Simulation summary

Calculations on InAl₃N₄ (Cm) with r2SCAN yield a net magnetic moment μ of 0.00 μB/atom.
Calculations on RbCu₅Au₄Ge₄ (I4/mcm) with PBEsol yield a net magnetic moment μ of 0.00 μB/atom.
Calculations on Y₄ON (P2₁/m) with revTPSS yield a net magnetic moment μ of 0.00 μB/atom.
With r2SCAN, we obtain for Ti3N4 (Cmmm) a net magnetic moment μ of 0.00 μB/atom.
Calculations on CuV₂O₆ (P1̄) with r2SCAN yield a net magnetic moment μ of 0.00 μB/atom.
With r²SCAN+rVV10, we obtain for Cs₃Ga₂BTe₂S₄ (P1̄) a net magnetic moment μ of 0.00 μB/atom.
Calculations on Zr4Pd3CuSn4 (P-43m) with r2SCAN yield a net magnetic moment μ of 0.00 μB/atom.
With r2SCAN, we obtain for Hf₁₅IO₃₂ (P1) a net magnetic moment μ of 0.00 μB/atom.
With r²SCAN+rVV10, we obtain for InAlBr₆ (R3) a net magnetic moment μ of 0.00 μB/atom.
With r2SCAN, we obtain for RhSi (P2₁/c) a net magnetic moment μ of 0.00 μB/atom.
Calculations on AgHBrF (Cmc21) with r²SCAN+rVV10 yield a net magnetic moment μ of 0.00 μB/atom.
Calculations on NbMo₄B₅ (I4₁/a) with r2SCAN yield a net magnetic moment μ of 0.00 μB/atom.
With r2SCAN, we obtain for Nb₄InB₆S₂ (P6̄m2) a net magnetic moment μ of 0.00 μB/atom.
With r²SCAN+rVV10, we obtain for MnW7Se15Br (Cm) (remark: the magnetic order is undecided) a net magnetic moment μ of 0.08 μB/atom.
With r2SCAN, we obtain for Co₂B (I4/mcm) a net magnetic moment μ of 0.89 μB/atom. When Co2B (I4/mcm) is measured, the saturation moment per atom is 0.507 μB (printed per 3d atom).
With r2SCAN, we obtain for V₃Mo₃Te₂Se₁₀ (P31m) (remark: the magnetic order is undecided) a net magnetic moment μ of 0.18 μB/atom.
With r2SCAN, we obtain for TiNi7Hg3 (P-3) (remark: the magnetic order is undecided) a net magnetic moment μ of 0.24 μB/atom.
Calculations on Ca₂PtGa₃ (Cm) with r2SCAN yield a net magnetic moment μ of 0.00 μB/atom.
Calculations on Y₂O₂(SO₄) (C2/c) with r2SCAN yield a net magnetic moment μ of 0.00 μB/atom.
Calculations on La₂UO₆ (Immm) with r2SCAN yield a net magnetic moment μ of 0.00 μB/atom.
Calculations on CsMgHfF₇ (Cmcm) with r²SCAN+rVV10 yield a net magnetic moment μ of 0.00 μB/atom.
Calculations on Hf₅PbSnB₈ (P3m1) with PBEsol yield a net magnetic moment μ of 0.00 μB/atom.
Calculations on RbSn (I41/acd) with HSE06 yield a net magnetic moment μ of 0.00 μB/atom.
Calculations on CaIn₂Se₄ (Cccm) with HSE06+D3 yield a net magnetic moment μ of 0.00 μB/atom.
Calculations on Cs₄Mg₃As₂S₂ (Cccm) with HSE06+D3 yield a net magnetic moment μ of 0.00 μB/atom.
With r²SCAN+rVV10, we obtain for Na(NH3)I (P21/m) a net magnetic moment μ of 0.00 μB/atom.
With r²SCAN+U, we obtain for TlNi₂GeVO₇ (R3̄) a net magnetic moment μ of 0.00 μB/atom.
With r2SCAN, we obtain for SrGe₄O₉ (P321) a net magnetic moment μ of 0.00 μB/atom.
Calculations on CoScO₃ perovskite with r2SCAN yield a net magnetic moment μ of 0.00 μB/atom.
With r2SCAN, we obtain for K2Y3BO4N2 (R-3m) a net magnetic moment μ of 0.00 μB/atom.
Calculations on TlBa₂NbO₆ (Fm3̄m) with r2SCAN yield a net magnetic moment μ of 0.00 μB/atom.
Calculations on Na₆Ba₃Zr₂₆N₃₉ (R3) with r2SCAN yield a net magnetic moment μ of 0.00 μB/atom.